Relaxed structures from a DFT study of Co(acac)2 adsorbed on Al/Co-terminated CoAl(110)

They can include metastable forms and reference structures, such as a clean host or a free molecule. Learned potentials proposed many of the starting structures, and made any amorphous part.

A slab (Al56C10Co57H14O4, net moment 1.1 μB), relaxed in rev-vdW-DF2 with the first 56 atoms held:
141
Lattice="13.9062 0 0 -4.6354 11.472 0 0 0 27.5" pbc="T T F"
Al 0 0 6
Al 6.953 0 6
Co 4.635 0.819 6
Co 11.589 0.819 6
Al 2.318 1.639 6
Al 9.271 1.639 6
Co 0 2.458 6
Co 6.953 2.458 6
Al 4.635 3.278 6
Al 11.589 3.278 6
Co 2.318 4.097 6
Co 9.271 4.097 6
Al 0 4.917 6
Al 6.953 4.917 6
Co -2.318 5.736 6
Co 4.635 5.736 6
Al 2.318 6.555 6
Al 9.271 6.555 6
Co 0 7.375 6
Co 6.953 7.375 6
Al -2.318 8.194 6
Al 4.635 8.194 6
Co 2.318 9.014 6
Co 9.271 9.014 6
Al 0 9.833 6
Al 6.953 9.833 6
Co -2.318 10.653 6
Co 4.635 10.653 6
Al 3.477 0 8.007
Al 10.43 0 8.007
Co 1.159 0.819 8.007
Co 8.112 0.819 8.007
Al 5.794 1.639 8.007
Al 12.747 1.639 8.007
Co 3.477 2.458 8.007
Co 10.43 2.458 8.007
Al 1.159 3.278 8.007
Al 8.112 3.278 8.007
Co -1.159 4.097 8.007
Co 5.794 4.097 8.007
Al 3.477 4.917 8.007
Al 10.43 4.917 8.007
Co 1.159 5.736 8.007
Co 8.112 5.736 8.007
Al -1.159 6.555 8.007
Al 5.794 6.555 8.007
Co 3.477 7.375 8.007
Co 10.43 7.375 8.007
Al 1.159 8.194 8.007
Al 8.112 8.194 8.007
Co -1.159 9.014 8.007
Co 5.794 9.014 8.007
Al -3.477 9.833 8.007
Al 3.477 9.833 8.007
Co 1.159 10.653 8.007
Co 8.112 10.653 8.007
Al 6.948 0.004 10.045
Co 4.658 0.806 10.005
Co 11.576 0.823 9.989
Al 2.321 1.645 9.989
Al 9.269 1.649 10.003
Co -0.016 2.469 9.994
Co 6.958 2.459 9.993
Al 4.643 3.286 9.997
Co 2.308 4.121 9.995
Co 9.287 4.109 10.012
Al -0.007 4.905 10.032
Al 6.95 4.911 10.007
Co 4.64 5.74 9.987
Co 11.578 5.724 10.009
Al 2.326 6.549 10.032
Al 9.266 6.557 10.013
Co 0.005 7.379 10.005
Co 6.95 7.374 9.985
Al -2.325 8.216 10.037
Al 4.646 8.2 9.988
Co 2.3 9.021 10.028
Co 9.265 8.999 9.99
Al 6.944 9.835 10.004
Co -2.305 10.64 10.005
Co 4.633 10.665 9.974
Al 9.253 11.468 9.99
Al 11.599 3.277 10.055
Al 0.001 9.834 10.093
Co 1.124 0.807 11.89
Co 8.138 0.863 11.941
Co 10.394 2.433 11.948
Co 3.51 2.488 11.908
Co 5.787 4.091 11.942
Co 8.082 5.741 11.903
Al -1.231 6.567 11.918
Co 3.573 7.368 11.903
Co 5.774 9.019 11.928
Co 8.076 10.666 11.927
Al 3.437 0.097 12.012
Al 1.218 3.189 12.023
Co 1.144 5.681 12.034
Co 10.328 7.455 11.952
Al 3.509 9.875 12.028
Al 12.726 1.613 12.099
Al 5.809 1.658 12.115
Al 8.099 3.3 12.142
Co -1.043 4.051 12.113
Al 3.5 4.917 12.108
Al 5.818 6.545 12.137
Al 1.246 8.144 12.051
Al 8.046 8.225 12.11
Al -3.571 9.872 12.055
Al 5.788 11.463 12.141
Al 10.449 4.868 12.156
Co -1.258 9.137 12.162
Co 1.17 10.642 12.166
O 10.832 6.224 13.413
Co -0.23 7.213 13.862
O 1.457 8.3 13.919
C 0.016 4.459 14.043
C -1.397 4.636 14.031
O 0.771 5.631 13.983
O -1.275 8.733 14.116
C 1.594 9.684 14.052
C -0.942 10.037 14.115
C 0.442 10.524 14.117
C -1.842 6.071 14.204
H 5.21 0.001 14.647
H 1.729 3.222 14.621
H 11.91 3.885 14.568
H 3.693 9.524 14.617
H 2.794 0.472 14.702
H -2.958 10.55 14.743
H 0.13 2.476 14.916
C 0.687 3.423 14.919
C 2.768 10.028 14.943
C -1.921 10.869 14.921
H 2.947 11.112 14.975
C -2.205 6.401 15.646
H -2.588 7.427 15.725
H 0.711 3.828 15.946
H 10.915 5.705 15.991
H 2.543 9.66 15.96
H -1.679 10.713 15.989
H -1.334 6.292 16.311
